a-InGaZnO$_4$ cooled at a rate of 270 × 10¹² K/s, O atom (bonded to 1 Ga and 2 Zn; to 1 Ga and 3 Zn without the defect; 2.23 Å from the defect) at interstitial H (charge +1; as a hydroxyl; nearest metals Ga at 2.4 Å, Zn at 2.5 Å, Zn at 2.6 Å, In at 2.9 Å and Zn at 2.9 Å) by DFT-r2SCAN (remark: such values missed their lab check; a learned potential made the glass; includes a lasting rearrangement of the glass) => quadrupole coupling C_Q of ¹⁷O 4.25 MHz, field-gradient asymmetry η 0.68